First-principles data

amorphous In-Ga-Zn-O (In:Ga:Zn = 1:3:6), O atom (bonded to 1 In and 3 Zn; 3.08 Å from the defect) at an O vacancy with one H 3.6 Å away (charge -1; as H on metal; the missing O was bonded to 4 Zn; the metals nearest to the vacant site are Zn at 1.6 Å, In at 1.6 Å, Zn at 1.9 Å, Zn at 3.3 Å and Zn at 3.5 Å) | LAK on r²SCAN geometries (remark: such values missed their lab check; a learned potential made the glass; metals trap two of the electrons, and in HSE06 such forms are almost never as stable as charge +1; the sign means little, as η is near 1) | C_Q (e²qQ/h) of ¹⁷O 1.20 MHz
non-crystalline Ga-Zn oxide of metal composition Ga:Zn = 1:5, O atom (bonded to 4 Zn; 2.77 Å from the defect) at interstitial H (charge -1; as a hydroxyl; nearest metals Zn at 2.4 Å, Zn at 2.5 Å, Zn at 2.6 Å, Zn at 2.6 Å and Zn at 2.8 Å) | r2SCAN meta-GGA (remark: such values missed their lab check; a learned potential made the glass; it may ionize in a larger cell; metals trap two of the electrons, and in HSE06 such forms are almost never as stable as charge +1; includes a lasting rearrangement of the glass) | C_Q (e²qQ/h) of ¹⁷O 3.95 MHz | electric field gradient asymmetry parameter 0.52